Computed values

Formula	Case	Functional	Remark	Result
the reaction Ru(C6H6)(chd)* → Ru(C6H6)* + chd* on Ru(0001) precovered with 7.5 O per nm²	1.59 nm² cell, chd: 1,3-cyclohexadiene	harmonic transition-state theory on rev-vdW-DF2	this method missed its lab check on clean surfaces' barriers; may be too fast, as any rise to the separated fragments isn't counted	log₁₀ of the forward rate constant k_f (s⁻¹) at 200 °C -25.2; log₁₀ of the forward rate constant k_f (s⁻¹) at 300 °C -18.5; log₁₀ of the forward rate constant k_f (s⁻¹) at 400 °C -13.8; log10 of the reactive sticking coefficient at 300 °C, neglecting site blocking by the layer -24.1
the reaction CH2CCH* → CHCCH* + H* on Mo(111)	-	harmonic transition-state theory on RPBE//rev-vdW-DF2	-	log₁₀ of the forward rate constant k_f (s⁻¹) at 200 °C 6.5; log₁₀ of the forward rate constant k_f (s⁻¹) at 300 °C 7.7; log₁₀ of the forward rate constant k_f (s⁻¹) at 400 °C 8.5; log10 k_b (s⁻¹ per site, unit coverages) at 300 °C 5.8